* gas-phase DI process e⁻ + Ir(CO)(PH<sub>3</sub>) → 2e⁻ + Ir(CO)⁺ + PH<sub>3</sub>: B2GP-PLYP-D3(BJ)//ωB97X-D3(BJ) (remark: not checked against measurements) 0 K thermochemical limit for the reaction 10.66 eV
* MgO (Fm-3m), C on O's site, charge +3, spin 1/2, about Cs symmetry, nucleus: Mg with 5 O at 1.88 to 2.32 Å and 1 C at 1.97 Å, 1.97 Å from the atom with the most spin: r²SCAN on HSE06 geometries (remark: this charge is never the stable one; the isotropic part lacks core polarization) isotropic HFCC of magnesium-25 -26.7 MHz, dipolar hyperfine constant b(²⁵Mg) with A∥ = a + 2b -3.46 MHz
* clean ruthenium (0001) surface, reaction HfCp(NMe2)3 → C11H22HfN3* + H* (by C-H scission; HfCp(NMe2)3 = (cyclopentadienyl)tris(dimethylamido)hafnium) at a full inhibitor layer of C6H6 (bound by C6H6 → C6H6*; 2.5 per nm²), less one molecule per cell,, 1.57 nm² supercell: r²SCAN+rVV10 (remark: not checked against measurements; the inhibitors move aside, over an unknown barrier) reaction energy from the separated reactants to the adsorbed products -1.69 eV
* pair of neutral N and Fe atoms in vacuum, lowest-energy state found, classical scattering from the repulsive branch, as a function of c.m. collision energy: scalar-relativistic MP2 (remark: not checked against measurements; far from CCSD(T), as second order isn't enough) momentum transfer cross-section σ<sub>mt</sub> at a collision energy of 100 eV 1.80 Å², momentum transfer cross-section σ<sub>mt</sub> at a collision energy of 300 eV 1.10 Å², momentum transfer cross-section σ<sub>mt</sub> at a collision energy of 1000 eV 0.543 Å², momentum transfer cross-section σ<sub>mt</sub> at a collision energy of 3000 eV 0.227 Å²
* V_O+2H complex in a-InGaO (In:Ga = 2:1): hybrid DFT (HSE06) (remark: a learned potential made the glass; not checked against measurements; only 4 of 8 sites gave a value) site-to-site standard deviation of the H incorporation energy into the vacancy from H<sub>2</sub> gas, per H, q = 0 (empty) and q = 0 (filled), E<sub>F</sub> at the CBM 0.21 eV, site-to-site standard deviation of the H incorporation energy into the vacancy from H<sub>2</sub> gas, per H, q = +2 (empty) and q = 0 (filled), E<sub>F</sub> at the CBM 0.19 eV
* polar orthorhombic (Pca21) ZrO2 with Ge on 6.25% of the cation sites, (111) film at +1% biaxial strain, one quasi-random Zr30Ge2O64 cell, lowest unconstrained path found for polarization reversal in 32 formula units: DFT (LDA) (remark: not checked against measurements; the path passes a structure below both polar states) ΔE<sub>sw</sub> (switching barrier) 7.0 meV per formula unit
* thermal ALD growth of molybdenum on the Mo(110) surface from sequential pulses of Mo((CH<sub>3</sub>)<sub>3</sub>CN)2(N(CH<sub>3</sub>)<sub>2</sub>)2 and then CH<sub>3</sub>CH(CH<sub>3</sub>)OH, doses: 10 Pa for 2 s then 100 Pa for 10 s, with 5 s purges: a mean-field microkinetic model on RPBE//rev-vdW-DF2 (worse than guessing on published processes) (remark: this model missed its lab check; the model has no sink for the precursor's carbon, so any that stays limits growth; saturation is unsure, as dense layers rebuild the surface; no growth of Mo, with solid Mo2C favoured; that may be false, as this functional puts deposition too far uphill) net growth per cycle of molybdenum at a deposition temperature of 100 °C 0.00 atoms/nm², net growth per cycle of molybdenum at a deposition temperature of 200 °C 0.00 atoms/nm², net growth per cycle of molybdenum at a deposition temperature of 300 °C 0.00 atoms/nm², net growth per cycle of molybdenum at a deposition temperature of 400 °C 0.00 atoms/nm²
* ZrNiSb (Pnma), after r2SCAN structural relaxation, unit cell with b < a < c: r²SCAN with spin–orbit coupling ballistic conductance per unit area across the (111) plane 0.338 ×10¹⁵ S/m²
* α-quartz SiO2 (P3221), Pb on Si's site, in its lowest form at each charge: hybrid DFT (HSE06) (remark: not checked against measurements) trace of the relaxation volume tensor for q = -1, E<sub>F</sub> at the VBM 30.2 Å³, relaxation volume for q = -1, E<sub>F</sub> at the CBM 13.4 Å³
* zinc-blende InP (F-43m), Ir on In's site, net spin 1 μB at charge +1 and 2 μB at charge 0: DD-r²SCAN (remark: the spin is unsure; such values missed their lab check) vertical photoluminescence energy for electron capture at charge +1 0.57 eV, vertical optical ionization energy, electron to the conduction band, initial charge state 0 0.91 eV, vertical emission energy for recombination of a valence band hole with the defect in charge state 0 0.57 eV, E<sub>abs</sub> for hole photoemission to the valence band from q = +1 (vertical) 0.91 eV
* one adsorbed B atom on the bare (100) surface of TiN: transition-state theory on RPBE with r²SCAN+rVV10's prefactor (remark: the same calculation in r2SCAN+rVV10 missed its lab check on barriers) surface-diffusion hop rate per path, lowest-barrier direction, 25 °C 5.2e-06 s⁻¹, surface-diffusion hop rate per path, lowest-barrier direction, 100 °C 0.022 s⁻¹, surface-diffusion hop rate per path, lowest-barrier direction, 250 °C 290 s⁻¹, surface-diffusion hop rate per path, lowest-barrier direction, 400 °C 58000 s⁻¹
* polar orthorhombic (Pca21) HfO<sub>2</sub> with Y on 6.25% of the cation sites and Ta on 6.25% of the cation sites, (001) film, 0% biaxial strain, Hf<sub>28</sub>Y<sub>2</sub>Ta<sub>2</sub>O<sub>64</sub> SQS cell, single domain, axis 1 = long axis, axis 3 ∥ P (fluorite reference): DFT (LDA) (remark: not checked against measurements) piezoelectric strain coefficient d<sub>33</sub>,f of a clamped thin film, normal to the film plane -3.84 pm/V
* InGaZnO4 (P2/m), W on In's site next to a vacancy of Zn, Ga and Zn ordered in rows, charge +2, spin 1/2, on the In site with 6 O at a mean 2.19 Å, about C1 symmetry, nucleus: W with 7 O at 1.80 to 2.38 Å, part of the defect, 4.26 Å from the atom with the most spin: PBEsol on HSE06 geometries (remark: transition-metal guests' couplings missed their lab check; not fully relaxed; the PAW potential made test molecules' isotropic parts too large; the isotropic part lacks core polarization) isotropic hyperfine parameter a for ¹⁸³W -0.09 MHz
* methyl-terminated OSG (SiCOH) with Me/Si = 1.0 (Si<sub>22</sub>C<sub>22</sub>O<sub>33</sub>H<sub>66</sub> cell), reaction Si-O + HCl → Si-Cl + H-O of one molecule with one Si-O bond, one bond chosen as representative, 1.63 Å long, coordination 3 O + 1 C at the attacked Si and 2 Si at the leaving O, angle at that O 133°: rev-vdW-DF2 on r²SCAN+rVV10 geometries (remark: not checked against measurements; the glass is a bond-switching model) pre-reactive complex energy relative to the separated reactants (free molecule and empty glass) -0.01 eV
* *SiCl<sub>3</sub>CH<sub>3</sub> → *CH<sub>3</sub> + *SiCl<sub>3</sub> on the Si-terminated (112) facet of tetragonal-phase WSi<sub>2</sub>: RPBE//rev-vdW-DF2 (remark: only an estimate, as no saddle converged) E<sub>a</sub>,app (from the gas-phase reactant) 2.34 eV
* Si2ON2 (Cmc21), interstitial Li, with the pure elements as reservoirs: r²SCAN with HSE06 band edges (remark: a lower state may be missing; not checked against measurements) formation energy with the Fermi level at midgap -0.76 eV, most stable charge state with the Fermi level at midgap 1 e
* gas-phase reaction MoO2(iPr-amd)2 + NH3 → MoO2(NH2)(iPr-amd) + HiPr-amd, iPr-amd: N,N'-diisopropylacetamidinato: PBE0-D3(BJ) (remark: not checked against measurements; the barrier from the reactants' complex may be much higher) one-step enthalpic barrier at 298 K, measured from the isolated reactants 53.7 kJ mol⁻¹, activation entropy ΔS‡ at 298 K and 1 bar, elementary step, referenced to the isolated reactants -181 J/(mol K)
* C<sub>2</sub>H<sub>5</sub>* dissociation into CH<sub>3</sub>* and CH<sub>2</sub>* on Ir(111): r²SCAN+rVV10//rev-vdW-DF2 (remark: the same calculation in rev-vdW-DF2 missed its lab check) intrinsic activation energy of the surface step, from the adsorbed reactant 1.41 eV
* pair of neutral Ga and Ir atoms in vacuum, lowest electronic state located, positive if the negative end points away from Ir: scalar-relativistic r²SCAN μ(R = 0.8 Å) -0.02 D, μ(R = 0.9 Å) 0.04 D, μ(R = 1 Å) 0.11 D, μ(R = 1.1 Å) 0.27 D, μ(R = 1.2 Å) 0.38 D, μ(R = 1.3 Å) 0.21 D
* adsorbed SiH<sub>3</sub>SiH<sub>2</sub>SiH<sub>2</sub> on the silicon-terminated (111) surface of C54-phase TiSi<sub>2</sub> already bearing 17.6 titanium adatoms per square nanometer, surface cell area 1.36 nm²: rev-vdW-DF2 (remark: the program warned about an electronic state; an adsorbed state may be short-lived) shortest adsorbate-to-substrate Si–Ti bond distance 2.54 Å, shortest adsorbate-to-substrate H–Ti bond distance 1.95 Å, longest Si-H bond length in the adsorbate 1.63 Å, maximum Si–Si bond distance in the adsorbate 2.36 Å
* perovskite SrTiO<sub>3</sub> with 1 Sr replaced by La and 1 Ti by Al in a supercell of 4 formula units, lowest-energy site configuration examined, film of (001) orientation biaxially strained to -1%, P2 space group, pseudocubic axes with b ≥ a, single domain at 0 K with the lattice held fixed: DFT (LDA) (remark: the same calculation in r2SCAN+rVV10 missed its lab check; for one orientation of the dopants; omits the quantum motion that keeps real SrTiO3 non-polar) large-signal ε<sub>r</sub> (E ⊥ film plane, ±1 MV/cm) 57.4, induced polarization along the film normal at E = 1 MV/cm (stiffer bias polarity) 4.97 μC/cm2, out-of-plane energy storage density at 1 MV/cm (stiffer polarity) 2.44 J/cm³
* the aqueous conversion of [Sn(C2H4O7P2)(H2O)2]²⁻ (distorted seesaw, singlet, ligand bound by 2 phosphoryl O, protonated at alcohol O) to [Sn(C2H5O7P2)(OH)]²⁻ (trigonal pyramidal, singlet, ligand bound by 2 phosphoryl O, protonated at alcohol O and phosphoryl O), balanced by liquid water; ligand, in any protonation state: 1-hydroxyethane-1,1-diphosphonate: PBE0-D3(BJ)/SMD//B3LYP-D4 with no outer waters (remark: not checked against measurements) Gibbs energy change under standard-state conditions at 25 °C -3.9 kJ mol⁻¹
* gaseous SnH(OMe)2, name: hydridodimethoxotin: ωB97M-V without VV10//ωB97X-D3(BJ) (remark: not checked against measurements) α<sub>iso</sub> (static, electronic) 11.6 Å³
* Ge, F<sub>i</sub> migration, path: the lowest for long-range travel, charge -1: hybrid DFT (HSE06) (remark: the same calculation in r2SCAN missed its lab check) migration volume (positive if pressure raises the barrier) 2.7 Å³, strain derivative of the migration barrier for biaxial strain in the (001) plane (tensile positive) -16 meV/%, min. dE_m/dε over orientations (uniaxial stress ∥ [110], tensile ε > 0) -39 meV/%, largest (most positive) strain coefficient of the migration energy among orientations, under uniaxial tension along [110] 23 meV/%
* decomposition of surface-bound CH<sub>3</sub>CH<sub>2</sub>OH to surface-bound CH<sub>2</sub>CH<sub>2</sub>OH and H on Rh(111) with 9.9 coadsorbed CO per nm², surface cell area 1.01 nm²: RPBE//rev-vdW-DF2 (remark: not checked against measurements) energy of reaction with all species adsorbed separately 1.31 eV
* polar orthorhombic Hf<sub>0.5</sub>Zr<sub>0.5</sub>O<sub>2</sub> with Ti substituting for 18.8% of the cations, fully relaxed, one Hf<sub>13</sub>Zr<sub>13</sub>Ti<sub>6</sub>O<sub>64</sub> special quasirandom structure (SQS), single-domain, x_1 along the long axis and x_3 along P, with P referenced to fluorite: DFT (r2SCAN) (remark: not checked against measurements; uncertain, as one strain is very soft) piezo coefficient d33 -4.9 pm/V, piezo coefficient d31 -24.8 pm/V, piezo coefficient d32 -2.6 pm/V, piezo coefficient d15 -20.4 pm/V, piezo coefficient d24 5.7 pm/V
* pair of neutral He and Mn atoms in vacuum, lowest state found, referenced to the free atoms: scalar-relativistic r²SCAN (remark: not checked against measurements) energy relative to the separated atoms at R = 0.05 Å 10024.6 eV, energy relative to the separated atoms at R = 0.07 Å 6345.2 eV, energy relative to the separated atoms at R = 0.1 Å 3755.2 eV, energy relative to the separated atoms at R = 0.125 Å 2649.3 eV, energy relative to the separated atoms at R = 0.15 Å 1965.8 eV, energy relative to the separated atoms at R = 0.2 Å 1179.3 eV
* monoclinic P21/c HfO<sub>2</sub> with 6.25% cation-site Gd doping and 1.56% of O sites vacant for charge compensation, -2% biaxial strain relative to the polar phase's (001) plane, lowest-energy orientation for this phase, one Hf<sub>30</sub>Gd<sub>2</sub>O<sub>63</sub> SQS cell: DFT (LDA) (remark: not checked against measurements) average clamped static dielectric constant 16.5, zero-frequency out-of-plane permittivity, strain-clamped, with the long axis along the film normal and an in-plane twofold axis 14.4, orientationally averaged ε<sub>∞</sub> 4.96, lowest principal static dielectric constant at constant strain 14.1, intermediate principal static κ at fixed strain 17.3, largest eigenvalue of the static dielectric tensor at fixed strain 18.2
* baddeleyite (ZrO<sub>2</sub>), rhenium dopant on a zirconium site: hybrid DFT (HSE06) r<sub>min</sub>(Re–O), charge state q = 0 1.96 Å, off-centre displacement of the Re atom at charge 0 0.25 Å, r<sub>min</sub>(Re–O), charge state q = -1 2.00 Å, off-centre displacement of the Re atom at charge -1 0.23 Å
* amorphous In-Ga-Zn oxide (In:Ga:Zn = 2:2:1), H atom (of a hydroxyl; nearest O at 0.988 and 1.80 Å; its O has Zn at 2.08 Å (which has 4 O), Zn at 2.08 Å (5 O), In at 2.18 Å (5 O)) at interstitial H (charge +1; as a hydroxyl; nearest metals Zn at 2.5 Å, Zn at 2.6 Å, Ga at 2.7 Å, In at 2.7 Å and In at 2.9 Å): DFT (r2SCAN) (remark: such values missed their lab check, which had only other elements; a learned potential made the glass) ²H quadrupole coupling C_Q (eQV_zz/h) 0.227 MHz, η<sub>Q</sub> 0.04
* amorphous MoO3 with 4.1 OH per nm² (a model of molybdenum's native oxide), reaction Hf(NMe2)4 → Hf(NMe2)3* + NMe2* (Hf(NMe2)4 = tetrakis(dimethylamido)hafnium) at a full inhibitor layer of aniline (bound by aniline + OH* → C6H6N* + H2O; 2.7 per nm²), 1.46 nm² cell: HSE06-D3(BJ)//r²SCAN+rVV10 (remark: not checked against measurements; a structure isn't fully relaxed; from a constrained structure, not a true saddle; one patch of a glass that a learned potential made) apparent barrier (transition state vs. separated reactants) -1.51 eV, reaction barrier from the adsorbed state 0.46 eV, increase in TS energy caused by the inhibitor, relative to the uninhibited surface, each at its best site -0.70 eV
* Li<sub>2</sub>CdGe (Fm-3m), structure optimized with r2SCAN: r²SCAN with spin–orbit coupling + Boltzmann transport with a constant relaxation time (remark: the same calculation in r2SCAN missed its lab check on Hall coefficients for a constant mean free path; the lattice has imaginary phonons at 295 K in one or more functionals; the mean Hall coefficient's sign depends on the scattering that is assumed) low-field ordinary Hall constant at 295 K (positive if hole-like) -2.02 ×10⁻¹⁰ m³/C